DFT results

Task: estimate the MACE-MPA-0 (machine-learned potential) result for zinc oxide (ZnO) (+0.75% uniaxial strain along [0001]).
Answer: strain energy E_s 0.315 meV atom⁻¹ and stress along the uniaxial loading direction (positive for tension) 1.092 GPa

Task: estimate the MEAM (force field) result for aluminum nitride (AlN) (+3% uniaxial strain along [1-100], other dimensions held).
Answer: strain energy E_s 9.039 meV atom⁻¹ and stress along the uniaxial loading direction (positive for tension) 8.862 GPa